1. diamond cubic elemental silicon [#227], Si self-interstitial neighboring substitutional Sb, charge 0, spin 1/2, about Cs symmetry, nucleus: Si with 4 Si at 2.30 to 2.36 Å, 3.69 Å from the atom with the most spin, mean of 2 alike: PBEsol on HSE06 geometries (remark: the isotropic part lacks core polarization) ²⁹Si isotropic hyperfine coupling constant -34.5 MHz, ²⁹Si dipolar hyperfine coupling T (A∥ = a_iso + 2T) -1.82 MHz
2. 4H-SiC [P63mc], interstitial Co, 4H polytype, charge +1, spin 1, about C3v symmetry, nucleus: Si with 4 C at 1.86 to 1.93 Å and 1 Co at 2.52 Å, 2.52 Å from the atom with the most spin, mean of 3 alike: DD-PBE0 on HSE06 geometries (remark: the isotropic part lacks core polarization) ²⁹Si isotropic hyperfine coupling constant -7.13 MHz, ²⁹Si dipolar hyperfine coupling T (A∥ = a_iso + 2T) -0.84 MHz
3. beta-trisilicon tetranitride, substitutional Ta on the Si site, charge 0, spin 1/2, about Cs symmetry, nucleus: Si with 4 N at 1.73 to 1.74 Å, 4.59 Å from the atom with the most spin: DD-PBE0 on HSE06 geometries (remark: the isotropic part lacks core polarization) ²⁹Si isotropic hyperfine coupling constant -19.3 MHz, ²⁹Si dipolar hyperfine coupling T (A∥ = a_iso + 2T) -1.32 MHz
4. alpha-quartz silicon(IV) oxide [#154], substitutional Os on the Si site, charge +1, spin 1/2, about C2 symmetry, nucleus: Si with 4 O at 1.59 to 1.67 Å, 3.18 Å from the atom with the most spin, mean of 2 alike: PBEsol on HSE06 geometries (remark: the isotropic part lacks core polarization) ²⁹Si isotropic hyperfine coupling constant -1.80 MHz, ²⁹Si dipolar hyperfine coupling T (A∥ = a_iso + 2T) -0.66 MHz